When the (10-10) surface of Ba3CrS5 (P63/mcm) (ending in Ba over S) is calculated with r²SCAN, the surface energy is 0.46 J/m².
When the (101) surface of InGaAs2 (I-42d) (ending in half a plane of As over Ga) is calculated with r²SCAN+rVV10, the surface energy is 1.05 J/m².
We ran r²SCAN on a (110) slab of tetragonal Nb2Rh2GaSb (No. 122) (Nb2Rh2GaSb termination above Nb2Rh2GaSb) and found that its surface energy is 2.10 J/m².
When a (10-11) slab of trigonal Ba2MgIn6 (No. 164) (a half layer of Mg termination above 2 In) is calculated with r²SCAN, the surface energy is 0.61 J/m².
When a (100) slab of monoclinic BaCaAg (No. 14) (Ba termination above Ag) is calculated with r²SCAN, the surface energy is 0.42 J/m².
When a (101) slab of tetragonal AgZn2GaS4 (No. 121) (a half layer of Ag termination above S) is calculated with r²SCAN, the surface energy is 0.57 J/m².
When a (101) slab of tetragonal Sr2Bi (No. 139) (a half layer of Sr termination above Sr and Bi) is calculated with r²SCAN+rVV10, the surface energy is 0.60 J/m².
When the (001) surface of ZnMoO4 (P-1) (ending in 3 O over Zn) is calculated with r²SCAN, the surface energy is 0.37 J/m².
We ran r²SCAN on a (111) slab of orthorhombic FeAl6 (No. 63) (Al termination above Al and Al) and found that its surface energy is 1.18 J/m².
We ran r²SCAN on a (10-10) slab of AlB2-type CrB2 (a half layer of Cr termination above B) and found that its surface energy is 2.85 J/m².
We ran r²SCAN on a (101) slab of tetragonal V5Si3 (V termination above Si) and found that its surface energy is 2.45 J/m².
We ran r²SCAN on a (10-11) slab of hexagonal Ti5Si3C (No. 193) (a half layer of Ti2C termination above TiSi) and found that its surface energy is 2.29 J/m².
When the (0001) surface of BaZr4(PO4)6 (R-3) (ending in Zr over 3 O) is calculated with r²SCAN, the surface energy is 0.94 J/m².
When a (110) slab of cubic Sr11In3Al4 (No. 225) (2 In termination above 2 Sr and 5 Sr) is calculated with r²SCAN, the surface energy is 0.51 J/m².
We ran r²SCAN on a (101) slab of tetragonal YPd2Si2 (No. 139) (a half layer of Y termination above Pd) and found that its surface energy is 1.66 J/m².
We ran r²SCAN on a (100) slab of tetragonal FePdTeO6 (No. 102) (O termination above 2 O) and found that its surface energy is 1.03 J/m².
We ran r²SCAN+U on the (110) surface of Fe2TeO6 (P42/mnm) (ending in 3 O over Fe4Te2O6) and found that its surface energy is 1.16 J/m².
We ran r²SCAN on a (101) slab of tetragonal TiRu4Al3 (No. 139) (a half layer of Al termination above Ru, Al, Ru and Ti) and found that its surface energy is 2.94 J/m².
When a (100) slab of monoclinic Ba3Al10GeO20 (No. 12) (2 O termination above Ba) is calculated with r²SCAN, the surface energy is 1.56 J/m².
When a (001) slab of monoclinic CaP7 (No. 14) (CaP termination above 2 P) is calculated with r²SCAN, the surface energy is 0.73 J/m².
We ran r²SCAN on a (001) slab of orthorhombic HfSi (No. 63) (HfSi termination above HfSi) and found that its surface energy is 1.93 J/m².
When a (001) slab of monoclinic Ca2Zn2Bi3 (No. 12) (Ca termination above Bi) is calculated with r²SCAN+rVV10, the surface energy is 0.56 J/m².
We ran r²SCAN on the (0001) surface of PbNb3S6 (P63/mcm) (ending in half a plane of Pb over 3 S) and found that its surface energy is 0.26 J/m².
We ran r²SCAN+rVV10 on the (001) surface of BiInS3 (Pnma) (ending in S over Bi) and found that its surface energy is 0.28 J/m².